First-principles data

trigonal WSTe in P-3m1 (in the HfSTe lattice) was studied in r²SCAN+rVV10+SOC, where its density of states within about 0.2 eV of the Fermi level equals 0.540 states/eV per atom.